With r2SCAN+rVV10 on r2SCAN geometries, we obtain for the recoil ejection of H from the surface of dimerized Si(100) (2×1) precovered with one H per dimer atom and loaded with an additional 5.1 HCl per nm² (H coordinated to 1 Si of the surface, topmost atom 1.55 Å higher, H kicked straight out along the normal, lateral cell area 1.18 nm², 0 K) (remark: the same calculation in r2SCAN missed its lab check on differences between elements' cohesive energies) an unrelaxed binding energy of H (cost of removal as a neutral atom, all atoms fixed) of 3.82 eV.
Calculations on the recoil ejection of HfCl3 from the surface of surface of amorphous HfO2, initially bare, where 5.0 O per nm² are each replaced by 2 Cl (collective outward-normal kick to HfCl3, 1 Hf-O and 2 Hf-Cl surface bonds, Hf 1.94 Å below the highest atom, 1.19 nm² cell, 0 K) with r2SCAN+rVV10 on r2SCAN geometries (remark: not checked against measurements; a learned potential made the glass) yield an unrelaxed removal energy of neutral HfCl3 (all atoms fixed) of 7.25 eV.